DFT results

1. Ag2CdGeSe3Te (Cm, #8), under biaxial strain of -0.8% in the (010) plane: r2SCAN lattice constant a 8.506 Å, lattice constant b 8.487 Å, lattice constant c 7.388 Å, density 5.765 g/cm³, mean distance to the nearest neighbour 2.508 Å, shortest distance from Te to its first shell of neighbours 2.593 Å
2. YScGa2N4 (P4/mmm, #123): rVV10 density of states within about 0.2 eV of the Fermi level 0.132 states/eV per atom
3. BaWF6 (Fm-3m, #225), -1% strain applied along the [001] axis: r2SCAN (remark: without LO-TO splitting) highest zone-center phonon frequency 638 cm⁻¹
4. Hf2S (P-3m1, #164): PBEsol volume 18.7 Å³ per atom
5. WTiSi3C5 (P3m1, #156), -1.6% strain applied along the [11-20] axis: SevenNet-l3i5 (machine-learned potential) volume 11.4 Å³ per atom
6. Ta3Mo4 (R-3m, #166): r2SCAN density of states within about 0.2 eV of the Fermi level 0.460 states/eV per atom
7. LaCo2GeP (I4mm, #107): BLYP (remark: doubtful: it includes the strain energy of another functional's geometry) formation energy -0.63 eV per atom
8. TiPtSi (F-43m): PET-OMAD-S (machine-learned potential) volume 16.6 Å³ per atom
9. WNb5 (C2/m, #12): HSE06 formation energy -0.01 eV per atom
10. Ba2NF (R-3m, #166): PBEsol volume 22.3 Å³ per atom
11. PdAuIn2 (Fm-3m, #225), using the PdNiIn2 cell parameters: PBEsol density of states within about 0.2 eV of the Fermi level 0.221 states/eV per atom, mean Fermi velocity 12.35 10⁵ m/s
12. B11 TiAg, +0.8% strain applied along the [110] axis: HISS (remark: without LO-TO splitting) highest zone-center phonon frequency 327 cm⁻¹
13. BaZn2Al (R-3m, #166): LDA lowest optical phonon at the zone centre (negative if imaginary) 86.39 cm⁻¹
14. Ti4Zn (I4/mmm), +1.2% biaxial strain in the (100) plane: PBEsol density of states within about 0.2 eV of the Fermi level 1.191 states/eV per atom, energy relative to the unstrained cell 2.398 meV/atom, mean in-plane stress, positive in tension 2.051 GPa
15. LaSc3S4 (Pm-3m, #221), under biaxial strain of -1.5% in the (001) plane: MACE-MPA-0 (machine-learned potential) energy relative to the unstrained cell 6.516 meV/atom, mean in-plane stress, positive in tension -3.582 GPa
16. PtCuAl (Imm2, #44): PET-OMat-S (machine-learned potential) bulk modulus 164 GPa